C2H8MnN2O4Te2 in P21/c, at 8 GPa by TASK -> magnetic moment 0.3 Bohr magnetons per atom
cubic PtNi in P2$_{1}$3 by PBEsol+DMFT -> computed band-gap energy 0.0 eV [expt.: Pt0.5Ni0.5 (alloy, disordered fcc, Fm-3m): band gap 0 eV (a metal, no gap)]
tetragonal Ba$_{2}$LaSbO$_{6}$ in P4/mmm by r²SCAN -> density ρ 6.241 g/cc, mean nearest-neighbor separation 2.285 angstrom, unit cell dimension a 4.403 angstrom, unit-cell parameter c 8.665 angstrom, mean bond length between the La site and its 4 nearest neighbours 2.201 angstrom
trigonal InGa$_{2}$Al$_{3}$As$_{6}$ in P3m1 by r²SCAN -> mean atomic volume 24 Å³/atom